Calculated properties

- Bi3ScSe3Te3 (R3m): rVV10 (remark: without LO-TO splitting) highest zone-center phonon 222 cm⁻¹
- platinum monosulfide (P4_2/m), +1.5% biaxial strain in the (001) plane: DFT-PBEsol (remark: without LO-TO splitting) highest zone-center phonon 444 cm⁻¹
- HfTa2WO10 (P4mm), +1.8% shear strain between [110] and [001]: DFT (r2SCAN) (remark: without LO-TO splitting) highest zone-center phonon 1032 cm⁻¹
- V2Os3 (I4/mmm): DFT (r2SCAN) (remark: without LO-TO splitting) highest zone-center phonon 312 cm⁻¹
- PtPd5 (Cmmm): SevenNet-l3i5 (machine-learned potential) (remark: without LO-TO splitting) highest zone-center phonon 187 cm⁻¹
- CV2 (P-3m1): PET-MAD-S 1.6 (machine-learned potential) (remark: without LO-TO splitting) highest zone-center phonon 694 cm⁻¹
- HfZrZnIn (I4/mmm), at 15 GPa: DFT (r2SCAN) (remark: without LO-TO splitting) highest zone-center phonon 242 cm⁻¹
- BaAg2Te2 (I4/mmm): DFT (r2SCAN) (remark: without LO-TO splitting) highest zone-center phonon 127 cm⁻¹